Simulation summary

CCl₅Pr₃ (space group No. 15) by r2SCAN+rVV10 shifted to the HSE06 gap → refractive index at long wavelengths 2.15, electronic permittivity 4.64, refractive index at 589 nm 2.28, birefringence at long wavelengths 0.100, birefringence at 589 nm 0.133, Abbe number 11
MnPd6Zn5 (space group Cmmm) by DFT-r2SCAN → formation energy -0.58 eV per atom
GeMnTe₃ (space group No. 148) by r2SCAN+rVV10 → sizes of spin moments (with spin-orbit coupling, Mn) 4.16 μB, net spin moment (with spin-orbit coupling) 4.02 μB per formula unit
AsBrCs₄ (space group No. 15) by DFT-HSE06 → calculated band gap 0.43 eV
NbO₆SrU (space group No. 163) by DFT-HSE06 → calculated band gap 3.37 eV
Ag₂Ga₂Sr (space group No. 129) by DFT-r2SCAN → reflectance (450 nm) 68 %, reflectance (550 nm) 75 %, reflectance (633 nm) 76 %, reflectance (650 nm) 76 %
K₄Nb₂OS₁₀ (space group No. 29) by r2SCAN+rVV10 → electron density of states mass 3.7 m_e, effective density of conduction states at 300 K 1.8e+20 per cm³, distance to the next conduction band 0.00 eV, hole mass 5.9 m_e, hole density of states mass 6.9 m_e, effective density of valence states at 300 K 4.5e+20 per cm³
cubic F₆MnRb₂ by GW (G₀W₀@r2SCAN) → calculated least direct gap 7.22 eV, calculated band gap with spin-orbit coupling 7.21 eV, distance between the two spins' valence tops 1.16 eV, distance between the two spins' conduction bottoms 0.11 eV, quasiparticle weight at valence top 0.76, quasiparticle weight at conduction bottom 0.77
Cu₃Se₄Zr (space group No. 215) by DFT-r2SCAN → permittivity at 633 nm (ε1) 5.4, permittivity at 633 nm (ε2) 1.5
Ir₆NbTi₅ (space group No. 71) by DFT-r2SCAN → unscreened plasma energy of free electrons 3.65 eV, least unscreened plasma energy over polarisations 3.42 eV, lowest plasmon 13.29 eV, sunlight absorbed by an opaque piece 42 %, daylight through a 10 nm film 12 %, width of hyperbolic range 0.00 eV
Na3Pr(BO3)2 (space group P21/c) by DFT-r2SCAN → electron density of states mass 0.55 m_e, effective density of conduction states at 300 K 1e+19 per cm³, distance to the next conduction band 1.05 eV, hole mass 6.5 m_e, hole density of states mass 7.5 m_e, effective density of valence states at 300 K 5.1e+20 per cm³
Cs₂O₂ReS₂ (space group No. 15) by r2SCAN+rVV10 → field gradient Vzz (Cs) 3.75 ×10²¹ V/m², field gradient's asymmetry (Cs) 0.73, quadrupole coupling size (Cs) 0.311 MHz, highest NQR line (Cs) 0.063 MHz, field gradient Vzz (Re) 17.3 ×10²¹ V/m², field gradient's asymmetry (Re) 0.44
C₁₀H₈Cl₂N₂S₂Si (space group No. 2) by r2SCAN+rVV10 → nearest neighbours (H–C) 1.08 Å, nearest neighbours (N–C) 1.34 Å, nearest neighbours (C–S) 1.73 Å, nearest neighbours (N–Si) 1.94 Å, nearest neighbours (Si–Cl) 2.18 Å
lisitsynite (BKO₆Si₂) by DFT-r2SCAN → mean electron effective mass 0.53 electron masses
MnPdTe₄ (space group No. 10) by r2SCAN+rVV10 → volume 25.5 Å³ per atom
S₇Sc₂Y₃ (space group No. 8) by DFT-r2SCAN → mean Bader basin volume (Y) 14.5 Å³, mean Bader basin volume (Sc) 10.4 Å³, mean Bader basin volume (S) 27.3 Å³
Fe2GaO2(BO3) (space group Pbam) by r2SCAN+U → electron mass (along c) 0.40 m_e, electron mass (along a) 0.46 m_e, electron mass (along b) 0.47 m_e
TiPd12Cu3 (space group P4/mmm) by DFT-r2SCAN → permittivity at 633 nm (ε1) -13, permittivity at 633 nm (ε2) 22
Ca₃N₂Si₂ (space group No. 11) by DFT-r2SCAN → interband ε2 (3 eV) 5.9, interband ε2 (5 eV) 6.1
Li₇O₆Sb (space group No. 146) by DFT-r2SCAN → elastic constant (C15) 11.4 GPa
NbRu2Au (space group P4/mmm) by DFT-r2SCAN → reflectance (450 nm) 65 %, reflectance (550 nm) 66 %, reflectance (633 nm) 66 %, reflectance (650 nm) 66 %
Pt₈Rh₂Zn (space group No. 12) by DFT-r2SCAN → formation energy -0.14 eV per atom
Pt₁₂Sn₃Zr (space group No. 123) by DFT-r2SCAN → formation energy -0.58 eV per atom
VNiPt2 (space group Pmmn) by DFT-r2SCAN → elastic constant (C11) 431 GPa, elastic constant (C12) 154 GPa, elastic constant (C13) 203 GPa, elastic constant (C22) 496 GPa, elastic constant (C23) 164 GPa, elastic constant (C33) 398 GPa